DFT results

SnGe2O6 (P42/mnm), (100) surface | r2SCAN meta-GGA | surface energy: 1.2 J/m²